Computed values

r2SCAN run on dreyerite (BiVO4) finished: compression modulus = 126 GPa; vs observed: BiVO4 (C2/c): bulk modulus = 150 GPa